r2SCAN+rVV10 gives the etch step (*Ge)GeH3 + *Ge-H → *Ge + *Ge + GeH4(g) (GeH4 leaving, with a neighbour's H; once the site has reacted with 2 H2) on H/Ge(100)-(2×1) with H-Ge-Ge-H dimers (1.28 nm² cell) (remark: may include the relief of strain in an etched pit) a ΔZPE (separated products minus reactants) of -0.06 eV. r2SCAN+rVV10 predicts that the reaction O-InMe2* + O3 → O-InMe(OOOMe)* (oxidant's insertion; following O-H* + InMe3 → O-InMe2* + CH4; the grafted In is bonded to one O and one OH of the surface) on hydroxylated bixbyite In2O3(111) with 3.4×10¹⁴ cm⁻² bridging OH groups (1.78 nm² cell) has a zero-point energy correction to the reaction energy from the separated reactants to the product of 0.17 eV. r2SCAN+rVV10 predicts that the reaction Ga-O + HCl → Ga-Cl + H-O of one molecule with one Ga-O bond in amorphous Ga2O3 (at one 1.84 Å bond picked as typical, with the attacked Ga bonded to 4 O, and the leaving O to 3 Ga at angles of 114° and 114° to the bond) (remark: a learned potential made the glass; other bonds change too; the molecule falls apart with no barrier; the attacked bond doesn't fully break) has a ΔZPE of reaction (vs. free molecule + bare glass) of 0.16 eV. r2SCAN+rVV10 gives the etch step (*N)(*O)2Si(NH2) + HF(g) → (*N)(*O)SiF(NH2) + *OH (HF breaking the Si-O back bond, with a neighbouring group of the surface as the proton's relay) on amorphous Si2N2O with 1.7 × 10¹⁴ NH2/cm², 3.4 × 10¹⁴ OH/cm² and 3.4 × 10¹⁴ NH/cm² (at the Si that starts bonded to O at 1.63, O at 1.64, N at 1.71 and N at 1.72 Å, whose 1.63 Å bond breaks, 1.18 nm² cell) (remark: its edge-sharing tetrahedra may be unusually reactive; one patch of a glass that a learned potential made; one site of one small amorphous model; the surface is metastable, as it has a lower form) a ZPE correction to the reaction energy (separated reactants → product) of 0.11 eV.